Calculated properties

[DFT (r2SCAN)] Ag2F5 (P-1), (10-2) surface, ending in F over F and F, from the bulk band edges: ionization potential (IP) = 8.38 eV
[hybrid DFT (HSE06)] 4H-SiC (P63mc), C on Si's site next to interstitial O (remark: C_Si–O_i(+3) can rearrange into a lower defect; the host may rearrange around C_Si–O_i(+3); C_Si–O_i can rearrange into a lower defect): total magnetisation (charge state +3) = 1 μB
[hybrid DFT (HSE06)] TbBi2O4Br (P4/mmm), Br vacancy (remark: 4f levels left out): (1+/0) defect level above the top of the valence band = 2.27 eV, (1+/0) defect level below the bottom of the conduction band = 0.00 eV
[r2SCAN+rVV10] Mn3SbTe3 (P63/m), (11-20) surface, ending in half a plane of Sb over Mn: Sb surface-atom displacement along the outward normal, referenced to the slab center = 0.05 angstrom
[r2SCAN+rVV10] Sc2Te3 (Fddd), (001) surface, ending in ScTe2 over Sc2Te2: Sc surface-atom displacement along the outward normal, referenced to the slab center = -0.39 angstrom, Te surface-atom displacement along the outward normal, referenced to the slab center = 0.10 angstrom
[hybrid DFT (HSE06)] magnesium aluminate spinel, oxygen self-interstitial: (1+/0) defect level above the top of the valence band = 1.10 eV, (1+/0) defect level below the bottom of the conduction band = 6.08 eV, (0/1-) defect level above the top of the valence band = 4.32 eV, (0/1-) defect level below the bottom of the conduction band = 2.85 eV, (1-/2-) defect level above the top of the valence band = 4.39 eV, (1-/2-) defect level below the bottom of the conduction band = 2.78 eV
[DFT (r2SCAN)] triclinic Ru₇Sr₂O₁₈ (P1̄): net magnetic moment μ = 0.00 μ_B/atom
[r2SCAN+rVV10 with HSE06 band edges] monoclinic dilithium naphthalenedicarboxylate (P2₁/c), nitrogen substituting for oxygen, at (0.08, 0.04, 0.69) on a 4e lattice site: 300 K emission peak width (FWHM) for capture of a VBM hole by the -1 charge state = 0.60 eV
[r2SCAN+rVV10] TlTbSe2 (R-3m), (10-14) surface, ending in Se over TlTb, from the bulk band edges (remark: 4f levels left out): electron affinity (EA) = 2.80 eV
[r2SCAN+rVV10] hexagonal vanadium ditelluride (P6̄m2): energy of exfoliation = 21.1 meV/Å^2, E_exfol/atom = 80 meV per atom, exfoliation energy E_exf referenced to a more stable stacking sequence = 21.5 meV/Å^2
[hybrid DFT (HSE06)] 9R-barium manganite, (101̄1) face, half a plane of BaO termination above Ba, from the bulk band edges: electron affinity (EA) = 1.63 eV
[r2SCAN with HSE06 band edges] orthorhombic Na₂RbBO₃ (Pmmn), silicon substituting for boron: (1+/0) defect level above the top of the valence band = 2.43 eV, (1+/0) defect level below the bottom of the conduction band = 2.42 eV, (0/1-) defect level above the top of the valence band = 3.99 eV, (0/1-) defect level below the bottom of the conduction band = 0.86 eV
[hybrid DFT (HSE06)] monoclinic BiAlB₂O₆ (C2), (001) face, half a plane of Bi termination above O, from the bulk band edges: ionization potential (IP) = 6.27 eV
[hybrid DFT (HSE06)] monoclinic Sb₂AsS₂ (C2/m), phosphorus substituting for sulfur, site multiplicity 4, Wyckoff letter i, coordinates 0.2, 0, 0.74: (0/1-) defect level above the top of the valence band = 0.00 eV, (0/1-) defect level below the bottom of the conduction band = 0.64 eV
[DFT (r2SCAN)] tetragonal Ru₂GdP₂ (I4/mmm), (001) face, half a plane of Gd termination above P: directionally averaged tensile surface stress = 1.3 N/m
[DFT (r2SCAN)] Mn5Si3-type Zr₅Si₃ (P6₃/mcm), neutral missing silicon atom, under silicon-rich conditions: formation energy E_f = 4.11 eV
[DFT (r2SCAN)] BaPdSn (P21/c), (100) surface, ending in Ba over Sn: surface energy = 0.55 J/m^2
[DFT (r2SCAN)] Pt₀.₅Pd₁.₅Al₃ (P3̄m1), random mixed crystal: ΔE_mix = -0.7 meV per atom, interaction parameter Ω = -0.009 eV per shared site, density = 7.06 g/cm^3, excess volume over the linear Vegard interpolation between end members = 0.0 %
[DFT (r2SCAN)] orthorhombic SnSrS₃ (Pnma), (100) face, S termination above Sr: energy of occupied surface states above the valence band maximum = 0.46 eV, empty surface state depth below EC = 0.11 eV, directionally averaged tensile surface stress = 0.8 N/m
[DFT (r2SCAN)] triclinic ZrHf₇O₁₆ (P1), hafnium–zirconium anti-site defect pair, charge: 0: energy cost of swapping two nearby atoms = 0.00 eV
[DFT (r2SCAN)] orthorhombic ZnGeAsP (I2₁2₁2₁): cell volume per atom = 21.2 Å^3/atom
[r2SCAN with HSE06 band edges] orthorhombic BeZn₃O₄ (Pmn2₁), missing beryllium atom: ZPL energy for hole capture by the -2 charge state = 2.01 eV, Franck–Condon shift for hole capture at charge -2 = 0.33 eV, emission peak energy for radiative hole capture in charge state -2 = 1.68 eV, 300 K emission peak width (FWHM) for capture of a VBM hole by the -2 charge state = 0.31 eV
[hybrid DFT (HSE06)] rhombohedral Bi₂Sr₃Se₆ (R3̄m): calculated bandgap in the monolayer limit = 1.85 eV
[r2SCAN with HSE06 band edges] Zn3WN4 (Pmn21), interstitial W, in equilibrium with the phases into which the crystal would decompose: energy of defect formation with the Fermi level at the gap centre = 6.64 eV